{"formula": "InHg₂CuS₄", "sg": "No. 121", "case": "temperature: 300, mass of: S, mass: 79.0", "xc": "Boltzmann equation in r2SCAN, with S's mass set to 79", "remark": "without scattering by electrons", "b-direction κ_ph at 300 K from the Peierls–Boltzmann equation at the r²SCAN level, with one element assigned a different atomic mass [W/(m·K)]": 1.57, "r²SCAN Boltzmann transport lattice thermal conductivity κ_lat along c at 300 K with an artificial mass for one element [W/(m·K)]": 0.94}
{"formula": "Li6LaAs3", "sg": "R-3m", "case": "(0001) surface", "xc": "r²SCAN", "specific surface energy [J/m2]": 0.58}
{"formula": "NbBiOF₆", "sg": "No. 39", "xc": "r2SCANh", "calculated energy band gap [eV]": 4.60}
{"formula": "CuNi3O4", "sg": "I4/mmm", "xc": "r2SCAN+U", "cell volume per atom [A^3/atom]": 9.2}
{"formula": "GeTe", "sg": "No. 186", "xc": "r2SCAN+rVV10", "net spin moment [Bohr magnetons per atom]": 0.00}
{"formula": "inverse perovskite Ba₃SiO", "case": "temperature: 600, bands: hse06, carriers: electrons, doping: 19", "xc": "perturbation theory (r2SCAN)", "electronic contribution to the dielectric constant as entered in AMSET": 13.8}
{"formula": "TiZrMnK₆O₄F₈", "sg": "No. 12", "xc": "r2SCAN+rVV10", "shear modulus [GPa]": 31, "elastic modulus [GPa]": 82}
{"formula": "ScTa3O6", "sg": "P-62m", "xc": "r²SCAN", "net spin moment [Bohr magnetons per atom]": 0.00}
{"formula": "Th₃CrLu₂O₁₂", "sg": "No. 8", "xc": "r²SCAN", "cell volume per atom [A^3/atom]": 13.9}
{"formula": "GaZn₂Ta₃C", "sg": "No. 227", "xc": "r²SCAN", "formation energy from the elements [eV/atom]": -0.41}
{"formula": "Zn₇Cu₁₁Pd₂", "sg": "No. 139", "xc": "r²SCAN", "cell volume per atom [A^3/atom]": 12.5}
{"formula": "C14 Laves phase Au₂K", "sg": "No. 194", "xc": "r²SCAN", "r2SCAN resistivity of a square wire of width 8 nm at 300 K [μΩ-cm]": 28.1}